InSc3N4 (Imm2)
functional: GAM
volume per atom: 14 Å³ per atom

ordered ZnSe₀.₇₅S₀.₂₅ (P-43m)
functional: SevenNet-0 (machine-learned potential)
volume per atom: 23 Å³ per atom